First-principles data

rev-vdW-DF2//r2SCAN+rVV10 run on Si(111) covered by 1 ML H (one per top Si atom), etch step (*Si)3SiH + Cl2(g) → (*Si)2SiHCl + *SiCl (Cl2 breaking the Si-Si back bond), 1.15 nm² supercell (remark: not checked against measurements) finished: adsorption energy before reaction (negative if bound) = -0.25 eV, minimum ΔE_rxn over the sites sampled (separated reactants → product) = -0.62 eV